At the r2SCAN meta-GGA level, tetragonal CrMnN₂ (space group No. 122) shows an opaque-surface solar absorptance α_sol of 52 %, a visible light transmittance of a 10 nm film of 23 %, a hyperbolic spectral bandwidth Δ(ħω) of 0.00 eV and an interband ε_2 averaged over 800–2500 nm of 20.